Simulation summary

Formula; Symmetry; System; Method; Remark; Result
wurtzite AlN; P63mc; Zr on Al's site, charge -1, spin 1, about C3v symmetry, nucleus: Al with 4 N at 1.83 to 1.90 Å, 3.2 Å from the atom with the most spin, mean of 6 alike; DFT-HSE06; -; "aluminum-27 nuclear quadrupole coupling eQV_zz/h -3.87 MHz; asymmetry parameter η 0.73; atomic spin population (Voronoi partitioning) 0.017 electrons; s-projected spin magnetization within the atom's PAW sphere 0.002 electrons; p contribution to the site's PAW-sphere spin magnetisation 0.004 electrons; atomic d spin population ρ_d (PAW sphere) 0.002 electrons"
α-Al2O3; R-3c; Mg on Al's site next to interstitial Cu, charge -1, spin 1/2, about C3 symmetry, nucleus: Al with 3 O at 1.79 Å and 1 Cu at 2.12 Å, with the most spin; PBEsol on HSE06 geometries; this charge is never the stable one; "aluminum-27 nuclear quadrupole coupling eQV_zz/h -12.9 MHz; atomic spin population (Voronoi partitioning) 0.205 electrons"